Computed values

Si48Te52 glass
functional: r2SCAN with HSE06's shift
remark: a learned potential made the glass; this method failed a lab check: Tauc gap, between like materials
calculated Tauc bandgap E_g: 1.12 eV

65.9HfO2-15.6Al2O3-18.5TiO2 glass (mol%)
functional: r2SCAN with HSE06's shift
remark: a learned potential made the glass
calculated Tauc bandgap E_g: 4.33 eV
n (λ = 633 nm): 2.062

As38In12Te50 glass
functional: r2SCAN with HSE06's shift
remark: a learned potential made the glass; this method failed a lab check: Tauc gap, between like materials
calculated Tauc bandgap E_g: 0.745 eV

Zr0.77Al0.23O1.394N0.327 glass
functional: r2SCAN with HSE06's shift
remark: a learned potential made the glass
calculated Tauc bandgap E_g: 3.91 eV
n (λ = 633 nm): 2.266